DFT results

When the reaction F* + BuSH → SBu* + HF (BuSH = butanethiol) on SiO2 (amorphous, 4.1 surface F per nm²) (simulation cell cross-section 1.45 nm²) is calculated with rev-vdW-DF2//r²SCAN+rVV10 (remark: r2SCAN+rVV10 missed its lab check on barriers; one patch of a glass that a learned potential made; the slab has a lower form), the activation barrier (from the adsorbed state) is 1.66 eV and the transition-state energy (relative to the separated reactants) is 1.09 eV. We ran r²SCAN ΔSCF on r²SCAN+rVV10 geometries on a Pt atom (bonded to 8 C) of intact adsorbed Pt(MeCp)Me3 on bare amorphous InGaZnO4 (coverage 0.86 per nm²) (remark: not checked against measurements; one small patch, and a learned potential made the glass; less sure for a transition metal in a compound) and found that its core-level Pt 4f7/2 binding-energy shift (relative to Pt bonded to 8 C in gaseous Pt(MeCp)Me3) is 0.70 eV, its initial-state part of the Pt 4f7/2 shift (relative to Pt bonded to 8 C in gaseous Pt(MeCp)Me3) is 1.65 eV and its final-state (screening) part of the Pt 4f7/2 shift (relative to Pt bonded to 8 C in gaseous Pt(MeCp)Me3) is -0.95 eV. We ran r²SCAN+rVV10 on a C atom (in a molecule with no bond to the surface; bonded to 3 F and C) of intact adsorbed CF3COOH on amorphous Al2O3 surface at a coverage of 7.2 OH per nm² (adsorbed at a surface density of 0.90 × 10¹⁴ per cm²) (remark: one small patch, and a learned potential made the glass; the surface is metastable, as it has a lower form; at best metastable, as a reacted form is lower) and found that its shortest bond length C-F is 1.33 Å, its longest bond length C-F is 1.35 Å, its bond length C-C is 1.55 Å and its height above the adsorbate-free surface's top heavy atom is 0.6 Å. We ran r²SCAN with HSE06 band edges on tin on a lattice site (Sn_Ge) in germanium-I (Δμ_i = 0 for all elements, relative to the elemental phases) (remark: an unsure finite-size correction; not checked against measurements) and found that its formation energy with Fermi level in mid gap is 0.30 eV and its most stable charge with Fermi level in mid gap is 0.00 e. When the gas-phase dissociation SiPh⁻ → Si⁻ + Ph is calculated with ωB97M-V//ωB97X-D3(BJ) (remark: not checked against measurements), the dissociation energy at 0 K is 3.42 eV. We ran r²SCAN ΔSCF on r²SCAN+rVV10 geometries on a surface O atom (bonded to Hf, and to Zr of the adsorbate; accepting an H bond from O; level with the adsorbate-free surface's top heavy atom) beside the adsorbed product of the step O-H* + Zr(NMe2)4 → O-Zr(NMe2)3* + HNMe2 on hydroxylated monoclinic HfO2(-111), with 2.3 terminal OH and 2.3 bridging OH per nm² (coverage 0.76 per nm²) (remark: its lab check passed, but had no case like this; the product may have lower forms) and found that its core-level O 1s binding energy (from the vacuum level of the adsorbate-free surface, calibrated to one measured line) is 534.94 eV, its core-level O 1s binding-energy shift (relative to the substrate's own line) is -0.26 eV, its initial-state part of the O 1s shift (relative to the substrate's own line) is -0.21 eV and its final-state (screening) part of the O 1s shift (relative to the substrate's own line) is -0.05 eV. When SiI3CH3(ads) → CH3(ads) + SiI3(ads) on C49-TiSi2(021) (Si termination, a < c < b) is calculated with harmonic transition-state theory on optB88-vdW//rev-vdW-DF2 (remark: the same calculation in rev-vdW-DF2 missed its lab check on barriers; the surface itself rearranges; an adsorbate has partly split; a lower path, on which other bonds change too, may exist; only an estimate, as no saddle converged), the log10 of the backward rate constant in s⁻¹ (300 °C, per site at unit coverages) is -1.5. When W self-diffusion along the Σ11 (113)[1-10] symmetric tilt grain boundary in bcc W is calculated with RPBE (remark: the same calculation in r2SCAN missed its lab check), the migration barrier of the W vacancy (along [1-10]) is 1.71 eV, the migration barrier of the W vacancy (along [33-2]) is 1.71 eV, the migration barrier of the W self-interstitial (along [1-10]) is 0.94 eV and the migration barrier of the W self-interstitial (along [33-2]) is 1.46 eV. When the aqueous cleavage of the Si-As bond of SiH2(OH)-AsH2 (a cluster model of arsenic-doped silicon) by F⁻ (3 additional explicit water molecules, 1 M etchant, associative mechanism) is calculated with ωB97M-V/SMD//B3LYP-D4 (remark: this method missed its lab check; the change with temperature is unreliable), the Gibbs energy barrier at 80 °C (largest rise from the reactants or any minimum reached first) is 54.3 kJ/mol and the log10 of the Eyring rate per bond in s⁻¹ (80 °C, 1 mol/L of etchant) is 4.8. We ran PBE0-D3(BJ)//ωB97X-D3(BJ) on the gas-phase dissociative electron attachment e⁻ + ScEtCl2 → ScEtCl + Cl⁻ (remark: not checked against measurements) and found that its thermochemical threshold energy at 0 K is 1.82 eV. We ran PBEsol on an iron substitutional on carbon (Fe_C) in 4H-silicon carbide (4H, C k site, neutral charge state, off-site Fe (interstitial–vacancy-like)) (remark: from a small supercell, whose images affect the defect strongly) and found that its distance from Fe to Si (the 3 nearest Si among the neighbors of Fe and of its starting site) is 2.07 Å, its stretching force constant between Fe and Si (the 3 nearest Si among the neighbors of Fe and of its starting site) is 14.6 eV/Å², its distance from Fe to C (the nearest C among the neighbors of Fe and of its starting site) is 2.20 Å, its stretching force constant between Fe and C (the nearest C among the neighbors of Fe and of its starting site) is 4.1 eV/Å², its distance from Fe to C (the 2nd to 3rd nearest C among the neighbors of Fe and of its starting site) is 2.24 Å and its stretching force constant between Fe and C (the 2nd to 3rd nearest C among the neighbors of Fe and of its starting site) is 3.1 eV/Å². When Fe diffusion along the Σ5 (210)[001] symmetric tilt grain boundary in fcc Cu is calculated with PBEsol (remark: the same calculation in r2SCAN missed its lab check), the energy of the substitutional Fe above the most stable state of Fe there is 0.00 eV, the energy of the pair of substitutional Fe and a vacancy on Cu sites above the most stable state of Fe there is 0.44 eV and the energy of the Fe interstitial or interstitialcy above the most stable state of Fe there is 0.29 eV. When the reaction H(surface) + HBr(g) → Br(surface) + H2(g) on Si(100)-(2×1):H (one H on each dimer atom) with 1.7 H per nm² replaced by Br (1.18 nm^2 surface supercell) is calculated with HSE06//r²SCAN+rVV10 (remark: r2SCAN+rVV10 missed its lab check on metals), the mean reaction energy (from zero up to this coverage) is -0.72 eV and the mean reaction energy (from 0.8 per nm² up to this coverage) is -0.71 eV. When NH(CH3)2 adsorbed on clean Ti(0001) (coverage 0.84 × 10¹⁴ cm⁻², molecular state) is calculated with vdW-DF2, the shortest bond from adsorbate N to surface Ti is 2.31 Å. When Ru(CH3)F4(ads) → RuF4(ads) + CH3(ads) on Ru(0001) is calculated with r²SCAN+rVV10//rev-vdW-DF2 (remark: this method puts whole depositions too far uphill), the reaction energy (each species adsorbed separately) is -0.51 eV. We ran r²SCAN+rVV10 on MoCl5 adsorbed on hydroxylated monoclinic ZrO2(-111), with 4.5 bridging OH per nm² (1.33 nm² cell) (remark: includes a rearrangement of the surface) and found that its change in the cell's dipole moment on adsorption (positive if its positive end points outward) is -0.90 e Å, its zero-point correction to the adsorption energy is 0.04 eV and its harmonic entropy of adsorption (250 °C, 1 bar) is -190 J/(mol K). When the aqueous cleavage of the Si-O bond of Si(OSiH3)3-OH (a cluster model of SiO2) by water (helped by H3PO4) (3 further explicit waters, etchant at 1 mol/L, associative path) is calculated with LC-ωPBE-D3(BJ)/SMD//B3LYP-D4 (remark: this method missed its lab check), the Gibbs energy of the reactant complex relative to the separated reactants (25 °C) is 13.0 kJ/mol, the Gibbs energy of the first transition state relative to the separated reactants (Si-O forms and 2 H transfers, 25 °C) is 72.7 kJ/mol, the Gibbs energy of the intermediate relative to the separated reactants (adduct, 25 °C) is 67.1 kJ/mol, the Gibbs energy of the second transition state relative to the separated reactants (Si-O breaks, 25 °C) is 73.6 kJ/mol and the Gibbs energy of the product complex relative to the separated reactants (25 °C) is 20.1 kJ/mol. We ran ωB97M-V/SMD//B3LYP-D4 with no outer waters on the aqueous conversion of [Mn(OH)2(H2O)3] (distorted trigonal bipyramidal, sextet) to [Mn(OH)2(H2O)2] (tetrahedral, sextet) (balanced by liquid water) (remark: not checked against measurements) and found that its standard Gibbs energy change at 25 °C is 4.4 kJ/mol. We ran PBE0-D3(BJ)//ωB97X-D3(BJ) on the gas-phase dissociative ionization e⁻ + TeH(SiMe3) → TeH⁺ + SiMe3 + 2 e⁻ (remark: not checked against measurements) and found that its thermochemical threshold energy at 0 K is 11.95 eV. When nickel monoaluminide (NiAl) [No. 221] (stretched along [100] with all other stress components relaxed to a constant 4 GPa hydrostatic pressure, stress and strain in excess of their hydrostatic values) is calculated with PBEsol (remark: past the first instability in r2SCAN), the true tensile stress (at 40% tensile strain) is 34.7 GPa, the true tensile stress (at 42.5% tensile strain) is 37.5 GPa, the true tensile stress (at 45% tensile strain) is 39.9 GPa, the true tensile stress (at 47.5% tensile strain) is 42.1 GPa, the true tensile stress (at 50% tensile strain) is 43.8 GPa and the true tensile stress (at 52.5% tensile strain) is 45.2 GPa. When CHCHC adsorbed on the N termination of epsilon-TaN(10-11) is calculated with rev-vdW-DF2 (remark: this method missed its lab check), the formation energy (against CH4(g) and H2(g)) is 2.73 eV. We ran r²SCAN+rVV10 on benzotriazole adsorbed on a free monolayer of MoS2 (coverage 0.72 per nm², intact) and found that its net Bader charge on the adsorbate is 0.02 e and its vacuum level shift on adsorption is -0.09 eV. When the CCHCHCCCO/Mo(111) adsorption system is calculated with RPBE//rev-vdW-DF2 (remark: the same calculation in rev-vdW-DF2 missed its lab check), the formation energy (against CH4(g), H2O(g) and H2(g)) is 7.52 eV. When the gas-phase dissociative ionization e⁻ + BF2(OH2) → BF2 + H2O⁺ + 2 e⁻ is calculated with r²SCAN-D4//ωB97X-D3(BJ) (remark: not checked against measurements), the thermochemical threshold energy at 0 K is 12.65 eV. We ran binary-encounter-Bethe (BEB) theory on Hartree-Fock orbitals with an ωB97M-V threshold on gaseous PdCp(allyl) (name: (allyl)(cyclopentadienyl)palladium) (remark: not checked against measurements; Hartree-Fock's electronic state may differ from DFT's) and found that its electron-impact ionization rate coefficient (Maxwellian electrons, kT = 2 eV) is 1.4e-15 m³/s, its electron-impact ionization rate coefficient (Maxwellian electrons, kT = 3 eV) is 7.6e-15 m³/s, its electron-impact ionization rate coefficient (Maxwellian electrons, kT = 5 eV) is 3.8e-14 m³/s and its electron-impact ionization rate coefficient (Maxwellian electrons, kT = 10 eV) is 1.7e-13 m³/s. When W_5 cluster on TiN(111) with NH at 100% of the next-layer N sites (without surface reaction) is calculated with PBEsol (remark: the same calculation in r2SCAN+rVV10 missed its lab check; rests on an intact structure that is metastable against reacting with the surface; an idealized termination), the energy of the heaped or upright form less the flat-lying form is -5.08 eV. We ran B2GP-PLYP-D3(BJ)//ωB97X-D3(BJ) on the gas-phase dissociation PH(iPr) → PH + iPr (remark: not checked against measurements) and found that its bond dissociation energy at 0 K is 2.60 eV.